Calculated properties

Compound	Space group	Case	Theory	Result
intermetallic Zr4PtCu	#97	(100) plane strained biaxially by +1%	PBEsol	density of states within about 0.2 eV of the Fermi level 1.075 states/eV per atom; energy relative to the unstrained cell 1.726 meV/atom; mean in-plane stress, positive in tension 1.431 GPa
Hf	#223	-	PBEsol	density of states within about 0.2 eV of the Fermi level 2.223 states/eV per atom